First-principles data

GaAlSb2 in P-4m2, tantalum-on-gallium substitution, alloy with ordered site occupancies / DD-RSH-CAM / highest stable charge state 1 e / lowest stable charge state 0.00 e
zinc-blende ZnSe, interstitial potassium atom / r2SCAN with HSE06 band edges (remark: a lower state may be missing) / highest stable charge state 1 e / lowest stable charge state 0.00 e
GaAl3P4 in P-43m, iridium-on-aluminum substitution, alloy with ordered site occupancies / r2SCAN with HSE06 band edges / highest stable charge state 2 e
InAlP2 in P-4m2, tungsten-on-indium substitution / DD-RSH-CAM (remark: a charge may not be stable) / highest stable charge state 2 e
YAG (yttrium aluminium garnet) in Ia-3d, boron-on-yttrium substitution / hybrid DFT (HSE06) (remark: a charge may not be stable; a further charge may be stable) / highest stable charge state 1 e
Dy2O3 in Ia-3, interstitial Au / hybrid DFT (HSE06) (remark: a lower state may be missing; the carriers may be the host's own; a charge may not be stable; a further charge may be stable; this method missed its lab check) / highest stable charge state 4 e
rhombohedral lanthanum aluminium oxide in R-3c, niobium-on-aluminum substitution / r2SCAN with HSE06 band edges (remark: a further charge may be stable) / highest stable charge state 2 e / lowest stable charge state -1 e
orthorhombic diantimony triselenide in Pnma, carbon-on-selenium substitution, Wyckoff 4c, CN = 3 (Sb), d_avg = 2.87 Å / hybrid DFT (HSE06) (remark: a further charge may be stable) / highest stable charge state 4 e / lowest stable charge state -2 e
wurtzite gallium mononitride in P6_3mc, boron-on-gallium substitution / hybrid DFT (HSE06) / highest stable charge state 1 e / lowest stable charge state 0.00 e
magnesium aluminium oxide spinel in Fd-3m, interstitial gold atom / hybrid DFT (HSE06) (remark: a lower state may be missing; a charge may not be stable; the carriers may be the host's own; this method missed its lab check) / highest stable charge state 5 e
Ga3AlP4 in P-43m, interstitial Cr, an ordered alloy / hybrid DFT (HSE06) (remark: a lower state may be missing; a charge may not be stable; this method missed its lab check) / highest stable charge state 2 e
silicon carbodiimide nitride in Aea2, interstitial molybdenum atom / hybrid DFT (HSE06) (remark: a lower state may be missing; this method missed its lab check) / highest stable charge state 3 e